rhombohedral InGeSe (R-3m), Cl at the Se position (ClSe) / HSE06 / (+1/0) thermodynamic transition level above the valence band edge 0.74 eV / (+1/0) thermodynamic transition level below the conduction band edge 0.01 eV
orthorhombic LiSi2N3 (Cmc2_1), missing Si atom (VSi) / HSE06 / (−3/−4) thermodynamic transition level above the valence band edge 3.66 eV / (−3/−4) thermodynamic transition level below the conduction band edge 2.85 eV
orthorhombic CuBSe2 (Pna2_1), native Se interstitial (Se_i) / HSE06 (remark: further charges may be stable) / (0/−2) thermodynamic transition level above the valence band edge 1.95 eV / (0/−2) thermodynamic transition level below the conduction band edge 0.65 eV
wurtzite zinc monoxide (P6_3mc), F-N pair (FO–NO) / HSE06 / (+1/0) thermodynamic transition level above the valence band edge 0.95 eV / (+1/0) thermodynamic transition level below the conduction band edge 1.58 eV
cubic Zn4B6O13 (I-43m), N at the O position (NO), site 2a at 0 0 0 / HSE06 (remark: further charges may be stable) / (0/−1) thermodynamic transition level above the valence band edge 1.58 eV / (0/−1) thermodynamic transition level below the conduction band edge 3.90 eV
corundum-type Mg4Ta2O9, native Mg interstitial (Mg_i) / r²SCAN with HSE06 band edges (remark: further charges may be stable) / (+2/+1) thermodynamic transition level above the valence band edge 5.00 eV / (+2/+1) thermodynamic transition level below the conduction band edge 0.95 eV / (+1/0) thermodynamic transition level above the valence band edge 5.23 eV / (+1/0) thermodynamic transition level below the conduction band edge 0.73 eV
θ-aluminum(III) oxide (C2/m), Mg-Si pair (MgAl–SiAl) / r2SCAN / (+1/0) thermodynamic transition level above the valence band edge -0.47 eV / (0/−2) thermodynamic transition level above the valence band edge 5.71 eV
monoclinic AgInSeS (Cc), F at the Se position (FSe) / r²SCAN+rVV10 with HSE06 band edges / (+1/0) thermodynamic transition level above the valence band edge 1.21 eV / (+1/0) thermodynamic transition level below the conduction band edge 0.01 eV
KLi4NbO5 (P-1), O vacancy, site 2i at 0.42 0.71 0.87 / DD-RSH-CAM / (+2/+1) thermodynamic transition level above the valence band edge 4.53 eV / (+2/+1) thermodynamic transition level below the conduction band edge 3.08 eV / (+1/0) thermodynamic transition level above the valence band edge 4.76 eV / (+1/0) thermodynamic transition level below the conduction band edge 2.85 eV / (0/−1) thermodynamic transition level above the valence band edge 6.03 eV / (0/−1) thermodynamic transition level below the conduction band edge 1.58 eV
chalcopyrite CuGaSe2 (I-42d), F on Se's site / HSE06 (remark: further charges may be stable) / (+1/−1) thermodynamic transition level above the valence band edge 1.20 eV / (+1/−1) thermodynamic transition level below the conduction band edge 0.22 eV
GaTeCl (Pnnm), Cl on Te's site / HSE06 / (+1/−1) thermodynamic transition level above the valence band edge 1.77 eV / (+1/−1) thermodynamic transition level below the conduction band edge 1.26 eV
pyrophyllite dehydroxylate (Al2Si4O11), H interstitial defect (H_i) / DD-RSH-CAM / (+1/−1) thermodynamic transition level above the valence band edge 6.17 eV / (+1/−1) thermodynamic transition level below the conduction band edge 2.96 eV